DFT results

We ran DFT-r2SCAN on Cu2PtSi (Pmmn) and found that its volumetric mass density is 11.53 g/cm3, its E_compound − E_competing phases is 56 meV atom⁻¹, its energy of cohesion is 4.82 eV/atom and its DOS(EF) is 0.26 per eV per atom.
When copper nickel tantalum fluoride (Cu₈NiTa₁₀F₆₀) (Im3̄m) is calculated with r2SCAN+U (remark: the magnetic order is undecided), the net magnetization is 0.03 μB per atom.
When Sn₂PO₄ (C2) is calculated with r2SCAN+rVV10, the mass loss as O₂ in the first decomposition step is 19.3 %.
When Cs2K2PtC2I2 (C2/m) is calculated with r2SCAN+rVV10, the net magnetization is 0.00 μB per atom.